{"formula": "rhombohedral Y5GaTe4", "sg": "#166", "xc": "r2SCAN+rVV10", "density [g/cm^3]": 5.95, "decomposition energy ΔEd (compound minus competing phases) [meV/atom]": 84, "cohesive energy [eV atom⁻¹]": 4.86, "DOS at the Fermi level [per eV per atom]": 0.57}
{"formula": "tetragonal CsLiCa2Tc2O10", "sg": "#129", "xc": "DFT-HSE06", "theoretical VBM–CBM gap [eV]": 2.2}